Simulation summary

gaseous Si(O)H (name: hydridooxosilicon) was studied in ωB97X-D3(BJ), where its Hirshfeld charge on the Si atom equals 0.45 e, its Hirshfeld charge on the O atom equals -0.42 e, its Hirshfeld charge on the H atom equals -0.03 e, its Hirshfeld spin population on the Si atom equals 0.62, its Hirshfeld spin population on the O atom equals 0.21 and its Hirshfeld spin population on the H atom equals 0.17.
Within r²SCAN+rVV10, one Kr atom in SiO₂ (amorphous, ordinary density, from bond switching) (site of lowest insertion energy in one supercell, nearest atom of the unperturbed glass 3.2 Å from its center, tightest contact Kr–O 3.24 Å, thermal motion neglected) (remark: the glass is a bond-switching model) is found to have a harmonic wavenumber of the guest with the glass held still (highest mode) of 70 cm-1, a harmonic wavenumber of the guest with the glass held still (2nd highest mode) of 40 cm-1 and a harmonic wavenumber of the guest with the glass held still (3rd highest mode) of 20 cm-1.
A surface Al atom (bonded to 3 N, and to C of the adsorbate; 0.2 Å above the adsorbate-free surface's top heavy atom) beside reacted AlMe2Cl (split into CH3AlCl (on Al and N) and CH3 (on Al)) on bare AlN(10-10) (coverage 1.08 per nm²) was studied in HSE06 ΔSCF on r²SCAN+rVV10 geometries (remark: its lab check passed, but had no case like this; other products may be lower), where its core-level Al 2p3/2 binding-energy shift (relative to the substrate's own line) equals 0.08 eV.
The reaction Mo(CO)6 → MoC6O6(NH2)* (in which the surface's Si-N bond parts, with what it took from the surface in brackets) at a full inhibitor layer of CF3COOH (bound by CF3COOH + NH2* → C2O2F3* + NH3; 3.4 per nm²), less one molecule per cell, on amorphous Si3N4 with 4.3 NH2 and 4.3 NH per nm² (1.16 nm² cell) was studied in optB88-vdW//r²SCAN+rVV10 (remark: not checked against measurements; its edge-sharing tetrahedra may be unusually reactive; one patch of a glass that a learned potential made; the slab has a lower form), where its transition-state energy (relative to the separated reactants) equals 1.41 eV, its activation barrier (from the adsorbed state) equals 2.26 eV, its shift of the transition-state energy by the inhibitor (inhibited less uninhibited surface, each at its best site) equals 0.51 eV and its reaction energy (from the separated reactants to the adsorbed products) equals -0.34 eV.